DFT results

Formula; System; Theory; Remark; Binding energy of the Ir 4f7/2 photoemission line (zero at the Fermi level, calibrated using one measured line) [eV]; Ir 4f7/2 CLS relative to the substrate component [eV]
0.25 ML O(fcc)/Ir(111)-(2×2); "surface Ir atom (bonded to H and 9 Ir; 1.2 Å below the adsorbate-free surface's top heavy atom) beside reacted pyridine (split into C5H4N (on Ir and O) and H (on Ir)), surface coverage 0.98 nm⁻²"; PBEsol ΔSCF on r²SCAN+rVV10 geometries; "its lab check passed, but had no case like this; other products may be lower"; 60.63; -0.17